First-principles data

* orthorhombic Li2TaO3 (Immm): r²SCAN worst-axis ρ0λ 236 ×10⁻¹⁶ Ω m²
* tetragonal NiPdPt4 (P4/mmm): r²SCAN worst-axis ρ0λ 7.35 ×10⁻¹⁶ Ω m², spin polarisation of the current 6 %
* monoclinic Cu6Au3Ge (P21/m): r²SCAN worst-axis ρ0λ 17.9 ×10⁻¹⁶ Ω m²
* monoclinic SrCa2Si6 (C2/m): r²SCAN worst-axis ρ0λ 60.9 ×10⁻¹⁶ Ω m²
* tetragonal YRhIn5 (P4/mmm): r²SCAN worst-axis ρ0λ 25.4 ×10⁻¹⁶ Ω m²
* monoclinic Ag2Zn2Al3 (P21/c): r²SCAN worst-axis ρ0λ 16.9 ×10⁻¹⁶ Ω m²
* tetragonal Ca2Ni3CuGa4 (P-4m2): r²SCAN worst-axis ρ0λ 19.7 ×10⁻¹⁶ Ω m²
* orthorhombic Sr2InSnSe5 (Cmc21): r²SCAN+rVV10 worst-axis ρ0λ 142 ×10⁻¹⁶ Ω m²
* tetragonal CaHfPt (P4/nmm): r²SCAN worst-axis ρ0λ 48.7 ×10⁻¹⁶ Ω m²
* RuCuGa2 (Cmme): r²SCAN worst-axis ρ0λ 30.3 ×10⁻¹⁶ Ω m²
* orthorhombic Ni6RhCu (Fmmm): r²SCAN worst-axis ρ0λ 9.34 ×10⁻¹⁶ Ω m², spin polarisation of the current 50 %
* orthorhombic SrRhSn2 (Cmcm): r²SCAN worst-axis ρ0λ 24.4 ×10⁻¹⁶ Ω m²